DFT results

Compound	Symmetry	Functional	DOS at EF [per eV per atom]
intermetallic Y3RhSn3	C2/m, No. 12	r²SCAN	0.58
Ta6CrAl	Pm-3	r²SCAN	0.70
intermetallic Cu2Al3	P-3m1, No. 164	r²SCAN	0.19
Y6Fe2Sn	Immm	r²SCAN	0.75